{"compound": "3C-silicon carbide", "space_group": "F-43m", "system": "Si-site W, 3C polytype, charge +1, spin 1/2, about D2d symmetry, nucleus: C with 3 Si at 1.89 to 1.91 Å and 1 W at 1.99 Å, 1.99 Å from the atom with the most spin, mean of 4 alike", "method": "r²SCAN on HSE06 geometries", "Voronoi atomic spin population ρ [electrons]": 0.025}
{"compound": "a-CaMgSi2O6", "system": "reaction Ca-O + NH3 → Ca-NH2 + H-O of one molecule with one Ca-O bond, at a representative 2.41 Å Ca–O bond, with the attacked Ca coordinated by 7 O, and the leaving O by 1 Si and 3 Ca at 98°, 101° and 161° to that bond", "method": "PBE0-D3(BJ) on r²SCAN+rVV10 geometries", "remark": "a learned potential made the glass", "calculated Γ-point band gap of the cell before the molecule is introduced [eV]": 6.69, "calculated zone-centre energy gap of the cell before the neighbouring molecule reacts [eV]": 6.66}
{"compound": "oxygen vacancy in amorphous In–Si–Zn–O (In:Si:Zn = 3:1:2)", "system": "average over 6 sites, each O site surrounded by 3 In + 1 Zn", "method": "hybrid DFT (HSE06)", "remark": "a learned potential made the glass; not checked against measurements", "minimum single-hop barrier for vacancy migration, q = +2 [eV]": 0.69}
{"compound": "a-InGaZnO4 model prepared by cooling at 3 K/ps", "system": "O atom (bonded to 2 In and 2 Zn; 3.24 Å from the defect) at interstitial H (charge -1; as a hydroxyl; nearest metals Ga at 2.3 Å, Zn at 2.4 Å, Zn at 2.5 Å, Zn at 2.6 Å and In at 2.6 Å)", "method": "DFT (r2SCAN)", "remark": "not checked against measurements; a learned potential made the glass; it may ionize in a larger cell; metals trap two of the electrons, and in HSE06 such forms are almost never as stable as charge +1; without the cell's charged background, about 0.2 eV higher per unit of positive charge; with the core hole its sign may differ", "O 1s binding energy shift without final-state effects, relative to the O average in the defect-free film [eV]": -0.16, "O 1s binding energy shift without final-state effects, relative to the same atom in the absence of the defect [eV]": 0.08}
{"compound": "Mo (molybdenum)", "space_group": "Im-3m", "system": "random distribution of Cu on the Mo sublattice, concentration of 6.0 per 100 host sites", "method": "DFT (PBEsol)", "density of states at the Fermi level [states/(eV atom)]": 0.62}
{"compound": "AlN (aluminum nitride)", "system": "complex formed by Al-site Zr and Al-site Ge, charge +1, spin 1/2, about Cs symmetry, nucleus: Al with 4 N at 1.85 to 1.90 Å, 3.2 Å from the atom with the most spin, mean of 2 alike", "method": "DD-PBE0 on HSE06 geometries", "remark": "this charge is never the stable one", "Voronoi atomic spin population ρ [electrons]": 0.005}
{"compound": "Si (silicon)", "system": "complex formed by F at an interstitial site and a Pt substitutional, μ_tot(q = 0) = 1 μB, μ_tot(q = -1) = 0 μB, q = -1 in a metastable atomic configuration", "method": "HISS", "remark": "such barriers missed their lab check, and real ones can be far lower", "electron capture barrier Eb (classical, CCD, initial charge state q = 0) [eV]": 0.02, "Marcus-theory energy barrier to electron capture, initial charge 0 [eV]": 0.02, "Marcus barrier height for hole trapping at the defect with charge -1 [eV]": 1.78}
{"compound": "H2 adsorbed on Al/Cu-terminated θ-CuAl2(101)", "method": "rev-vdW-DF2", "length of the H–H bond in the adsorbed state [Å]": 0.75}
{"compound": "pristine Co(0001)", "system": "Cl atom (bonded to 3 Co of the surface; one of 3 alike) of the adsorbed product of the step MoCl3* → MoCl2* + Cl* (earlier: MoCl5 dissociates at its bond to Cl, then the fragment gives Cl to the face), 1.19 nm⁻² coverage", "method": "r²SCAN on r²SCAN+rVV10 geometries", "remark": "the product may have lower forms", "ground-state q_Bader(Cl) [e]": -0.54, "Bader charge of Cl with the core hole (hole charge included) [e]": -0.04, "extra electrons in the adsorbate's Bader volumes with the core hole relative to the ground state (overestimate of charge transfer)": 0.61}
{"compound": "an intermediate of the gas-phase oxidative addition Rh(MeCp) + SiHCl3 → RhH(SiCl3)(MeCp)", "system": "triplet, with both the old and the new bonds", "method": "PW6B95-D3(BJ)//ωB97X-D3(BJ)", "remark": "not checked against measurements", "H_rel (298 K, separated reactants as zero) [kJ/mol]": -136.2}
{"compound": "Pd2Al3", "space_group": "P-3m1", "system": "free-standing [10-10] nanowire (d = 0.74 nm), 20 atoms per unit cell, composition Al12Pd8", "method": "RPBE on rescaled r²SCAN geometries", "remark": "not checked against measurements; partly reconstructed from the ideal cut; a lower structure may have been missed", "per-atom excess energy E_exc vs. bulk (0 K) [eV/atom]": 0.702, "surface excess energy based on nominal area at 0 K [J/m²]": 1.28}
{"compound": "the reaction Pt(CH3)2(CO)2* → Pt(CH2)(CH3)(CO)2* + H* on Si-terminated PtSi(011) (axes b < a < c) precovered with 3.8 CH3 per nm²", "system": "1.58 nm² cell", "method": "harmonic transition-state theory on RPBE//rev-vdW-DF2", "remark": "may be too fast, as any rise to the separated fragments isn't counted", "decadic logarithm of the reactive sticking coefficient at 300 °C in the absence of blocking by the layer": -18.6}
{"compound": "α-cristobalite SiO2(101) with 4.9 Si-CH3 per nm²", "system": "etch step (*O)3Si(CH3) + HF(g) + HF(g) → (*O)3SiF + CH4(g) + HF(g) (HF replacing CH3, with a second HF as the proton's relay), 1.63 nm² cell", "method": "transition-state theory on HSE06-D3(BJ)//r²SCAN+rVV10 with a CCSD(T) cluster correction", "remark": "r2SCAN+rVV10 missed its lab check on barriers", "decadic logarithm of the barrier-crossing rate constant in s⁻¹ from the adsorbed state at 25 °C": -30.1, "decadic logarithm of the barrier-crossing rate constant in s⁻¹ from the adsorbed state at 250 °C": -12.3, "decadic logarithm of the barrier-crossing rate constant in s⁻¹ from the adsorbed state at 600 °C": -2.9}
{"compound": "surface reaction PF2O_ads → PFO_ads + F_ads on single-crystal Pt(111)", "method": "optB88-vdW//rev-vdW-DF2", "remark": "not checked against measurements", "surface reaction energy ΔE, each adsorbate in its own cell [eV]": 1.09}
{"compound": "the reaction Si3H8* → SiH3SiH2SiH2* + H* on Ni/Si-terminated NiSi(111) precovered with 6.9 Cl per nm²", "system": "1.16 nm² cell", "method": "optB88-vdW//rev-vdW-DF2", "remark": "the same calculation in rev-vdW-DF2 missed its lab check on clean surfaces' barriers; any barrier to entering the layer is left out", "apparent activation energy relative to the gas-phase reactant [eV]": -0.18}
{"compound": "Si vacancy near the Si3N4/Si(001) interface", "system": "in Si, d = 2.5 Å from interface 1, site CN = 4 (Si), EF − EV(Si) = 0, referenced to Si", "method": "HISS", "remark": "one site in one model; includes a wider rearrangement of the stack; the carrier is trapped on other atoms nearby; its rebonding leaves an atom further out short of a bond; not converged with the cell's size; not checked against measurements", "defect formation energy E_f for q = +1 [eV]": 2.62, "defect formation energy E_f for q = -1 [eV]": 4.19}